First-principles data

* Si(100)-(2×1) with the dangling bond of every dimer atom saturated by one F, N atom (bonded to 2 C and Ti, and to Si of the surface) of intact adsorbed Ti(NMe2)4, areal coverage of 0.85 per square nanometer: r2SCAN on r2SCAN+rVV10 geometries (remark: partly dissociated, with a bond stretched by over 18%; at best metastable, as a reacted form is lower) ground-state q_Bader(N) -1.46 e, Bader charge of N with the core hole (hole charge included) -1.30 e, gain in QTAIM electron population of the adsorbate due to the core hole (exaggerates the charge transfer) 0.22
* indium zinc oxide (amorphous, 1 In per 5 Zn), Zn atom (bonded to 5 O; to 4 O without the defect; 2.57 Å from the defect) at an O vacancy holding two H (charge +2; as one H on metal and a hydroxyl; the missing O was bonded to 2 In and 2 Zn; nearest metals Zn at 1.9 Å, Zn at 1.9 Å, In at 2.6 Å, In at 2.9 Å and Zn at 3.3 Å): LAK on r2SCAN geometries (remark: such values missed their lab check; a learned potential made the glass) ⁶⁷Zn C_Q 17.7 MHz
* Mo (Im-3m, cubic), Cu_Mo-H_i pair, supercell of 108 sites, pair distance 1.68 Å, 2 shared host neighbours, H with 3 neighbouring Mo: r2SCAN change in relaxation volume upon pair formation -0.5 Å3, greatest distance moved by a host atom 0.06 angstrom, Bader charge on Cu -0.32 e, closest Cu-Mo contact 2.62 angstrom, displacement of Cu from the ideal lattice site 0.25 angstrom, Bader charge on H -0.44 e
* additional S atom in a-TiN, in a single cell, at the most stable site, nearest Ti atoms at 2.39, 2.50, 2.53, 2.55, 2.62, 2.71 Å, bare DFT energy without ZPE: RPBE on rescaled r2SCAN geometries (remark: not checked against measurements; a site's energy may be too low, if the glass itself settled; a most stable site has a host atom moved to another place, and a lower one may have been missed; a learned potential made the glass) E_sol (most stable site, per atom, vs. triplet S2 gas) -2.58 eV
* the reactant complex of the gas-phase oxidative addition Ru(CH2CHCH2)2 + HCl → RuH(CH2CHCH2)2Cl, singlet: ωB97X-D3(BJ) Cl–H distance (bond broken in the reaction) 1.29 angstrom, Mayer bond order for the chlorine–hydrogen bond that undergoes cleavage in the reaction 0.94, Ru-Cl internuclear distance for the bond formed in going from reactants to products 2.47 angstrom, MBO of the Ru–Cl bond that forms in the reaction 0.35, Ru-H internuclear distance for the bond formed in going from reactants to products 3.09 angstrom, MBO of the Ru–H bond that forms in the reaction 0.00
* SnF4(001), ligand transfer F* + GeCl4 → Cl* + GeFCl3, which hands Cl to a top Sn atom (originally bonded to 6 F), 1.65 nm² cell: r2SCAN+rVV10 difference in zero-point energy between the transition state and the adsorbed state (TS minus adsorbed) 0.00 eV, zero-point vibrational energy correction to the TS energy, with separated reactants as the zero of energy 0.02 eV, zero-point energy contribution to the adsorption energy prior to reaction 0.02 eV, ΔE_ZPE for the reaction, from isolated reactants to isolated products 0.00 eV
* amorphous In-Ga-Zn oxide (In:Ga:Zn = 1:3:6), Zn atom (neighbours O at 1.90, 1.96, 2.03 and 2.06 Å; nearest metal Ga at 2.75 Å; 2.36 Å from the defect) at interstitial H (charge +1; as a hydroxyl; nearest metals Zn at 2.4 Å, Zn at 2.4 Å, Zn at 2.6 Å, Ga at 2.8 Å and Zn at 2.8 Å): r2SCAN (remark: not checked against measurements; a learned potential made the glass; includes a lasting rearrangement of the glass; without the cell's charged background, about 0.2 eV higher per unit of positive charge; with the core hole its sign may differ) initial-state contribution to the Zn 1s binding energy shift from the average over Zn atoms in the defect-free film 0.14 eV, defect-induced initial-state shift in the Zn 1s binding energy of the same atom 0.37 eV
* monoclinic ZrO2 (P21/c, monoclinic), vacancy–niobium complex (v_Zr–Nb_Zr), most favourable atomic arrangement for each defect charge: r2SCAN (remark: not checked against measurements) defect relaxation volume in charge state -3 at E_F = E_VBM 4.0 Å3, relaxation volume for q = -3, E_F at the CBM 3.7 Å3, dΔE_f/dε for (001) in-plane biaxial strain (positive in tension), q = -3, ε_F = 0 at the VBM -155 meV/%, dE_f/dε (uniaxial stress ∥ [100], tensile ε > 0, q = -3, E_F = E_VBM) -135 meV/%
* amorphous HfO2 surface with OH at an areal density of 6.7 nm⁻², surface O atom (bonded to H and Hf, and to C of the adsorbate; 0.8 Å above the adsorbate-free surface's top heavy atom) beside intact adsorbed HCHO, areal coverage of 0.84 per square nanometer: r2SCAN ΔSCF on r2SCAN+rVV10 geometries (remark: its lab check passed, but had no case like this; one small patch, and a learned potential made the glass; at best metastable, as a reacted form is lower; a bond of the surface opens) O 1s core-level binding energy (CLBE, from the surface's pre-adsorption vacuum level, aligned to one measured peak) 538.43 eV, ΔE_B(O 1s) relative to the substrate line 4.08 eV, initial-state O 1s chemical shift referenced to the substrate signal 2.43 eV, final-state component of the O 1s CLS (referenced to the substrate line) 1.65 eV
* hydrogen interstitial (H_i) in the vicinity of the monolayer WS2/a-HfO2 interface, 5.6 Å from interface 2 in a-HfO2, bonded to 1 O for q = +1 and to 3 Hf for q = -1: HSE06+D3(BJ) (remark: one site in one model; one charge is only metastable; the H stays a proton, with its electrons on the stack's own atoms; its depth differs with its charge; this method missed its lab check; includes rebonding) vertical transition level ε_v(0 → +1) above the monolayer WS2 valence band maximum 1.74 eV, Franck-Condon relaxation energy in charge state +1 after the vertical transition from 0 2.79 eV, offset ΔQ of the potential energy minima in the configuration coordinate diagram, +1/0 9.5 amu^½ Å
* zincblende ZnSe, interstitial argon (Ar_i): r2SCAN nearest-neighbour Ar–Zn distance, charge state +2 2.57 angstrom
* interstitial La in amorphous GeO2, defect charge +1, ensemble average over cells: r2SCAN (remark: not checked against measurements; a learned potential made the glass; a lower path may be missing; charge or spin leaves the guest in some cells) effective migration barrier over 10 Å, measured from the lowest site 3.17 eV